Computed values

compound	method	log10 of the forward rate constant in s⁻¹ (200 °C)	log10 of the forward rate constant in s⁻¹ (300 °C)	log10 of the forward rate constant in s⁻¹ (400 °C)	log10 of the backward rate constant in s⁻¹ (300 °C, per site at unit coverages)
CHNC(a) → CH(a) + CN(a) on the molybdenum (111) surface	harmonic transition-state theory on RPBE//rev-vdW-DF2	4.8	6.3	7.3	-1.1